Calculated properties

AgH3NBr (No. 11), (010) slab, t_film = 11.8 Å by DFT-PBEsol -> surface formation energy 0.11 J m⁻²
HfZr3O (No. 166), chlorine substituting for oxygen, 1-in-7 replacement by DFT-HSE06 -> ΔE_sub 4.04 eV
BaRhAg2In4 (No. 166), (11-20) slab, t_film = 6.9 Å by DFT-PBEsol -> surface formation energy 0.76 J m⁻²
In6GaSb7 (No. 1), neutral antimony-on-indium antisite (site 5 of 6), 28-atom cell, chemical potentials of the pure elements by DFT-HSE06 (remark: doubtful: it includes the strain energy of another functional's geometry) -> defect formation enthalpy ΔH_f 1.96 eV